DFT results

When monoclinic ordered Sn₀.₄Ge₀.₆ in C2/m, No. 12 is calculated with hybrid DFT (HSE06) (remark: doubtful: it includes the strain energy of another functional's geometry), the ΔE_f is 0.05 eV/atom. When orthorhombic Cd1 Mg1 O3 Zn1 in Imm2, No. 44 is calculated with r2SCAN+D3(BJ) (remark: doubtful: it includes the strain energy of another functional's geometry), the ΔE_f is -1.91 eV/atom. When tetragonal Pd1 Ti1 Zr1 in P4/nmm, No. 129 is calculated with DFT (r2SCAN), the ΔE_f is -0.46 eV/atom. We ran DFT (r2SCAN) on hexagonal lanthanum aluminum germanide in P6/mmm, No. 191 and found that its ΔE_f is -0.66 eV/atom. We ran DFT-PBEsol on tetragonal Sn1 Ti2 Zn1 in P4/mmm, No. 123 and found that its ΔE_f is -0.22 eV/atom. When monoclinic Mo1 Nb1 P3 Ta1 in Cm, No. 8 is calculated with MS-PBEl (remark: doubtful: it includes the strain energy of another functional's geometry), the ΔE_f is -0.81 eV/atom. We ran MS-B86bl on trigonal As1 Au1 La1 in P3m1, No. 156 and found that its ΔE_f is -1.09 eV/atom. We ran PET-OMat-S (machine-learned potential) on cubic ordered Cd₀.₂₅Zn₀.₇₅Te in P4̄3m, No. 215 and found that its ΔE_f is -0.46 eV/atom.